Calculated properties

Task: estimate the r2SCAN result for Sc₂B₂O [R-3m, #166] (partner: Mg(0001)).
Answer: work of adhesion to Mg(0001) by r2SCAN 1.99 J/m² and wetting ratio with Mg(0001) by r2SCAN 1.63